Crystal, Symmetry, System, Theory, Remark, Result
C4H10, "P2_1/c, #14", at 3 GPa, HSE06+D3, doubtful, hole mass (harmonic mean over directions) 4.978 m_e
MgBeSi2As4, I-4, -, LDA, -, hole mass (harmonic mean over directions) 0.251 m_e
C6Cl4O2, P21/c, at 4.5 GPa, r2SCAN+D3(BJ), -, hole mass (harmonic mean over directions) 1.558 m_e
C32H34N2O2S2, "P-1, #2", at 4.5 GPa, r2SCAN+rVV10, doubtful, hole mass (harmonic mean over directions) 4.822 m_e
sodium tantalum fluoride NaTaF6, "R-3m, #166", -, r2SCAN, doubtful, hole mass (harmonic mean over directions) 5.098 m_e
sodium barium zinc antimonide NaBaZnSb, "F-43m, #216", in the unit cell of NaBaHgSb, HSE06, doubtful, hole mass (harmonic mean over directions) 0.683 m_e
lithium silver indium selenide LiAgIn2Se4, "I-4, #82", under biaxial strain of -1% in the (100) plane, r2SCAN, -, "hole mass (harmonic mean over directions) 0.461 m_e; energy relative to the unstrained cell 0.693 meV/atom; mean in-plane stress, positive in tension -0.417 GPa"
La6BiSbSe6, "Cm, #8", -, PBEsol, -, hole mass (harmonic mean over directions) 0.389 m_e